compound, space group, system, method, lowest q = 0 optical phonon frequency ν_opt (minus sign if imaginary) [cm^-1]
SrGaSiH, P3m1, +2.4% biaxial strain parallel to (10-10), HSE06, 115.6
intermetallic Pt2NiAl4, R-3m, -, HSE06, 38.69